Computed values

compound & space group & case & theory & remark & isotropic hyperfine constant a(²⁹Si) [MHz] & b(²⁹Si) (A∥ = a + 2b) [MHz] \\
\hline
diamond cubic elemental silicon & Fd$\bar{3}$m & Ti$_{\mathrm{i}}$, charge +1, spin 3/2, about Td symmetry, nucleus: Si with 4 Si at 2.33 to 2.36 Å, 4.8 Å from the atom with the most spin, mean of 4 alike & PBEsol on HSE06 geometries & the isotropic part lacks core polarization & -7.69 & -0.40 \\